According to r²SCAN, Rh$_4$Ni$_3$ in Immm has a real dielectric function ε$_1$(633 nm) of -22 and an absorptive part ε$_2$ of the complex permittivity for 633 nm light of 34. At the r²SCAN level, Ag$_3$Mg$_2$Y in P4/mmm shows a real dielectric function ε$_1$(633 nm) of -9.9 and an absorptive part ε$_2$ of the complex permittivity for 633 nm light of 9.9.